Simulation summary

short-circuited NiSi2(001)/wz-AlN(0001)/NiSi2(001) heterostructure with each electrode terminated by its Ni plane, 8 cation planes thick, fluorite-type NiSi2 strained to fit the film, abrupt single-domain model, polarized from bottom to top, with one N vacancy in the outermost layer at the top interface, one per 75 Å², neutral cell, planes counted from the interface that the polarization points away from by r²SCAN+rVV10 (remark: not checked against measurements; an electrode reconstructed) -> out-of-plane polar cation-anion offset in cation plane 1 0.54 Å, out-of-plane polar cation-anion offset in cation plane 2 0.57 Å, out-of-plane polar cation-anion offset in cation plane 3 0.57 Å, out-of-plane polar cation-anion offset in cation plane 4 0.57 Å, out-of-plane polar cation-anion offset in cation plane 5 0.57 Å, out-of-plane polar cation-anion offset in cation plane 6 0.57 Å
W(110) (clean surface), surface W atom (bonded to 10 W, and to Cl and P of the adsorbate; 0.1 Å above the adsorbate-free surface's top heavy atom) beside reacted PCl3 (split into P (on W) and 3 × Cl (on W)), coverage 0.88 per nm² by PBEsol ΔSCF on r²SCAN+rVV10 geometries (remark: its lab check passed, but had no case like this; other products may be lower) -> core-level W 4f7/2 binding energy (from the Fermi level, calibrated to one measured line) 31.45 eV, core-level W 4f7/2 binding-energy shift (relative to the substrate's own line) 0.06 eV
hexagonal GaN, Mn–Li defect pair (Mn_Ga–Li_i), in its lowest form at each charge by HSE (remark: the pair may not be bound; not checked against measurements) -> transition level above the valence band top at a hydrostatic volume change of -1.5% (+2/+1) 0.508 eV, transition level above the valence band top at a hydrostatic volume change of +1.5% (+2/+1) 0.479 eV, transition level above the valence band top at -2% biaxial strain in the (001) plane (+2/+1) 0.392 eV, transition level above the valence band top at +2% biaxial strain in the (001) plane (+2/+1) 0.399 eV, transition level above the valence band top at -1% strain under uniaxial stress along [100] in the most favourable orientation (+2/+1) 0.435 eV, transition level above the valence band top at +1% strain under uniaxial stress along [100] in the most favourable orientation (+2/+1) 0.452 eV
zinc-blende InP, Si–vacancy defect pair (Si_In–V_P), in its lowest form at each charge by r²SCAN (remark: the pair may not be bound) -> relaxation volume (charge +2, Fermi level at the valence band top) -3.6 Å³, relaxation volume (charge +2, Fermi level at the conduction band bottom) 23.8 Å³, slope of the formation energy with tensile biaxial strain in the (001) plane (charge +2, Fermi level at the valence band top) 14 meV/%, slope of the formation energy with tensile strain under uniaxial stress along [110] (charge +2, Fermi level at the valence band top, minimum over orientations) -7 meV/%, slope of the formation energy with tensile strain under uniaxial stress along [110] (charge +2, Fermi level at the valence band top, maximum over orientations) 21 meV/%
AlAs (F-43m) with Te replacing 1.56% of the As atoms (3.4×10²⁰ cm⁻³), periodic array of neutral dopants, at the undoped r2SCAN lattice, no spin-orbit coupling by TASK on r²SCAN geometries (remark: not checked against measurements) -> number of free electrons per dopant 1
zero-bias MIM junction of FE ZrO2(001) (Pca2_1) with W(110) on both sides, 8 cation planes thick, bcc W strained to fit the film, abrupt single-domain model, polarization counted from cubic fluorite, with 1 O removed for each outermost cation at its top interface, polarized toward the top interface, planes counted from the interface that the polarization points away from by r²SCAN+rVV10 (remark: not checked against measurements) -> mean cation Bader charge in cation plane 7 2.66 e, mean cation Bader charge in cation plane 8 1.92 e
bare Nb(110), ordered monolayer of the phosphonic acid C4H11O3P (R-PO(OH)2 → RPO3H* + ½ H2, R = butyl), 5.21 molecules per nm², 2 per cell by r²SCAN+rVV10 on rev-vdW-DF2 geometries (remark: not checked against measurements) -> reaction energy per molecule (from the uncoated surface and the gas, negative if favourable) -3.45 eV, work function of the uncoated surface 4.67 eV
SiMe3(NHSiMe3) adsorbed on θ-TaN(0001), with a full layer of NH in the places of the next N, coverage 1.12 per nm², intact by r²SCAN+rVV10 (remark: an idealized termination) -> shortest nonbonded distance from adsorbate H to surface Ta 3.43 Å, largest change in N-H bond length on adsorption 0.010 Å
wurtzite AlN (space group #186), Os at the Al position (Os_Al), net spin 1 μB at charge 0 and 2 μB at charge -1 by HISS (remark: such barriers missed their lab check, and real ones can be far lower) -> classical capture barrier from the configuration-coordinate curves (electron capture at charge 0) 0.88 eV, Marcus capture barrier (electron capture at charge 0) 0.80 eV
TiSi (space group #62), titanium atoms randomly occupying silicon lattice sites, 6.2 per 100 lattice sites, or 12% of the Si sites, begun with parallel moments by GGA-PBEsol (remark: relaxed without spin) -> root-mean-square displacement of the atoms from their lattice sites 0.15 Å, largest principal strain against the perfect crystal at equal volume (in any cell, uncertain by up to 2 points) 2.9 %
interstitial H in amorphous In-W-Zn-O with an In:W:Zn atomic ratio of 3:1:2, charge -1, as a hydroxyl whose O is bonded to Zn at 1.97 Å, Zn at 1.97 Å, Zn at 2.43 Å, with the next O 2.07 Å from H by r²SCAN (remark: a learned potential made the glass; this method's wavenumbers just missed their lab check) -> harmonic O-H stretch wavenumber 3622 cm-1, O-H bond length 0.970 Å, Bader charge of H 0.57 e
diamond-cubic Ge, H interstitial (H_i), at the measured lattice, charge 0, spin 1/2, about D3d symmetry, nucleus: Ge with 4 Ge at 2.43 to 2.45 Å, 3.71 Å from the atom with the most spin, mean of 6 alike by HSE (remark: this charge is never the stable one; probably depends on the cell's size; the isotropic part lacks core polarization) -> isotropic ⁷³Ge hyperfine coupling a -12.9 MHz, axial ⁷³Ge hyperfine coupling b (A∥ = a + 2b) 0.28 MHz
a-Ga2O3, O atom (bonded to 3 Ga at 1.86 to 1.92 Å) (the lower in coupling of 2 such), defect-free, quenched sample 7 by r²SCAN (remark: such values missed their lab check; a learned potential made the glass) -> quadrupole coupling C_Q of ¹⁷O 6.46 MHz, field-gradient asymmetry η 0.24
amorphous In-Ga-Zn oxide (In:Ga:Zn = 3:1:1), O atom (bonded to 2 In and 1 Ga at 1.85 to 2.19 Å), defect-free, quenched sample 5 by r²SCAN (remark: such values missed their lab check; a learned potential made the glass) -> quadrupole coupling C_Q of ¹⁷O 5.27 MHz, field-gradient asymmetry η 0.50
TiAl3 (space group #139), D022 structure by GGA-PBEsol -> lattice constant a 3.817 Å, lattice constant c 8.558 Å
Zn on Si's site near the interface of amorphous SiO2 on amorphous InGaZnO4, 0.5 Å into the amorphous SiO2 from interface 2, at a site bonded to 4 O by TASK (remark: one site in one model; shallow levels aren't counted; includes a wider rearrangement of the stack) -> stable charge with the Fermi level at the VBM of amorphous InGaZnO4 -1 e, stable charge with the Fermi level at the CBM of amorphous InGaZnO4 -2 e
the reaction CH3OH* → CH2OH* + H* on Rh(211) precovered with 9.4 CO per nm², 1.07 nm² cell by r²SCAN+rVV10//rev-vdW-DF2 (remark: the same calculation in rev-vdW-DF2 missed its lab check on clean surfaces' barriers; the barrier may be far too high, as the path may not begin at the reactant's lowest pose; the slab's lower magnetic state isn't used) -> activation barrier from the adsorbed reactant 1.01 eV, reverse activation barrier from the separately adsorbed products 0.41 eV, energy of the transition state less that on the clean surface, both relative to the gas 0.60 eV
O vacancy with extra F near the Si(001)/SiO2 interface, model 3, 0.3 Å into the Si from interface 1 by HSE (remark: one site in one model; not checked against measurements) -> binding energy (positive if bound) relative to a free F atom (charge 0 before and after) 4.16 eV, binding energy (positive if bound) relative to a free F atom (Fermi level at the VBM of Si) 5.17 eV, binding energy (positive if bound) relative to a free F atom (Fermi level at mid-gap of Si) 4.61 eV, binding energy (positive if bound) relative to a free F atom (Fermi level at the CBM of Si) 4.37 eV
a free-standing (001) film of 8 cation layers cut from polar orthorhombic (Pca21) ZrO2, polar axis c, with 1 × (F⁻ added on the positive face and O replaced by F on the negative face) per 27 Å² cell by PBEsol on r²SCAN+rVV10 geometries (remark: not checked against measurements; rough, as the bare film leaves this phase) -> energy change from the bare film (per pair of charges put on the faces, taking up HF and giving off H2O, negative if favorable) -1.166 eV
clean InN (10-10) facet, neutral B atom on In's site, 1.61 nm² cell by r²SCAN+rVV10 (remark: this method missed its lab check) -> segregation energy from the sixth atomic layer to the top atomic layer (negative if favourable) -2.55 eV, segregation energy from the sixth atomic layer to the second atomic layer (negative if favourable) -1.01 eV, segregation energy from the sixth atomic layer to the third atomic layer (negative if favourable) -0.21 eV, segregation energy from the sixth atomic layer to the fourth atomic layer (negative if favourable) -0.17 eV
monoclinic HfO2 (space group #14), C–Mg defect pair (C_O–Mg_Hf), charge -2, on the O site with 3 Hf at 2.04 to 2.14 Å, atom: Mg with 6 O at 2.02 to 2.30 Å, part of the defect by r²SCAN ΔSCF (remark: such values missed their lab check, which had only other elements; the frozen core may make Mg's shifts 10 to 20% too large) -> core-level Mg 2p binding-energy shift (relative to Mg on Hf's site at charge -2) 0.18 eV, initial-state part of the Mg 2p shift (relative to Mg on Hf's site at charge -2) 0.22 eV, final-state (screening) part of the Mg 2p shift (relative to Mg on Hf's site at charge -2) -0.04 eV
Ir(acac)3* + H* → Ir(acac)2* + Hacac* on Ir(100), Hacac: acetylacetone (enol), acac: acetylacetonate by rev-vdW-DF2 (remark: this method missed its lab check; only an estimate, as no saddle converged) -> activation barrier from the separately adsorbed reactants 2.29 eV
CH3-terminated Si(111) (one CH3 per surface Si atom), Cl atom (in ClF, which has no bond to the surface; bonded to F) of reacted ClF3 (split into ClF (with no bond to the surface), CH3F (with CH3 from the slab, with no bond to the surface) and F (on Si)), coverage 0.87 per nm² by r²SCAN on r²SCAN+rVV10 geometries (remark: other products may be lower) -> Bader charge of Cl (ground state) 0.38 e
zircon-type ZrSiO4, N–P defect pair (N_O–P_Si), charge +1, spin 1/2, about Cs symmetry, nucleus: Zr with 7 O at 2.09 to 2.30 Å and 1 N at 2.26 Å, 2.26 Å from the atom with the most spin by DD-PBE0 on HSE06 geometries (remark: the isotropic part lacks core polarization) -> axial ⁹¹Zr hyperfine coupling b (A∥ = a + 2b) 0.97 MHz
reaction Rh(Me-amd)(CO)* → Rh(Me-amd)* + CO* on Si-terminated MnP-type RhSi(011) (axes b < a < c) precovered with 15.2 Si per nm², 1.58 nm² cell, Me-amd: N,N'-dimethylacetamidinate by r²SCAN+rVV10//rev-vdW-DF2 (remark: the same calculation in rev-vdW-DF2 missed its lab check on clean surfaces' barriers; the surface itself rearranges; an adsorbed state may be short-lived; the barrier may be far too high, as the path may not begin at the reactant's lowest pose) -> activation barrier from the adsorbed reactant 1.14 eV
NbN (space group #187), Os at the N position (Os_N) by PBEsol on r²SCAN geometries (remark: not checked against measurements; may not be converged with the cell's size) -> solution energy (against bulk Os and N2) 11.13 eV
InGaZnO4 (space group #10), Mg–W defect pair (Mg_Zn–W_In), Ga and Zn ordered in rows, charge +1, spin 1, on the In site with 6 O at a mean 2.19 Å, about C1 symmetry, nucleus: In with 6 O at 2.15 to 2.23 Å, 3.32 Å from the atom with the most spin by PBEsol on HSE06 geometries (remark: sensitive to the k-mesh; the isotropic part lacks core polarization) -> isotropic ¹¹⁵In hyperfine coupling a 432 MHz, axial ¹¹⁵In hyperfine coupling b (A∥ = a + 2b) 2.68 MHz
4H-SiC, P at the C position neighboring vanadium at the Si position, 4H polytype, charge +1, spin 1/2, on the quasi-cubic site of C and the quasi-cubic site of Si, about Cs symmetry by HSE -> net spin on all the C atoms -0.02 electrons, net spin on all the P atoms -0.01 electrons, net spin on all the Si atoms 0.05 electrons, net spin on all the V atoms 0.98 electrons
CH3N(CH3)CH2CH_ad → N(CH3)2_ad + CH2CH_ad on NiSi(010) (Ni/Si-term., b < a < c) by r²SCAN+rVV10//rev-vdW-DF2 (remark: not checked against measurements) -> reaction energy (each species adsorbed separately) -0.57 eV
(0001) face of hexagonal-phase La2O3 after hydroxylation, with OH at an areal density of 10.0 nm⁻², O atom (bonded to Mo) of intact adsorbed MoO2Cl2, coverage 0.83 per nm² by r²SCAN ΔSCF on r²SCAN+rVV10 geometries (remark: its lab check passed, but had no case like this; one of several forms of this termination; the surface is metastable, as it has a lower form; partly dissociated, with a bond stretched by over 18%; a bond of the surface opens; a little less sure, as it converged slowly) -> core-level O 1s binding energy (from the vacuum level of the adsorbate-free surface, calibrated to one measured line) 534.27 eV
GeS2 (amorphous), reaction Ge-S + HBr → Ge-Br + H-S of one molecule with one Ge-S bond, at one 2.27 Å bond picked as typical, with the attacked Ge bonded to 4 S, and the leaving S to 2 Ge at an angle of 82° to the bond by r²SCAN+rVV10 (remark: this method missed its lab check on reaction energies; a learned potential made the glass) -> free energy of reaction (each gas at 1 bar, 25 °C) 0.32 eV, free energy of reaction (each gas at 1 bar, 400 °C) 0.86 eV, free energy of reaction (each gas at 1 bar, 900 °C) 1.56 eV
antipolar o-ZrO2 (Pbca) with 3.12% Be cation substitution compensated by 1.56% vacancies on the O sublattice, clamped to the polar phase's (001) plane at +2% biaxial strain, in its own lowest orientation, one quasi-random Zr31BeO63 cell by GGA-PBEsol (remark: not checked against measurements) -> energy relative to the polar Pca21 film -17.0 meV per formula unit